Simulation summary

r2SCAN predicts that K on Y's site in YAl3N4 (Cm) (an ordered alloy) (remark: the spin is unsure; this charge state isn't settled) has a m_loc(K), q = +3, PAW-sphere projection of 0.03 Bohr magnetons, a m_loc(K), q = +1, PAW-sphere projection of 0.07 Bohr magnetons, a m_loc(K), q = 0, PAW-sphere projection of 0.13 Bohr magnetons and a m_loc(K), q = -1, PAW-sphere projection of 0.07 Bohr magnetons.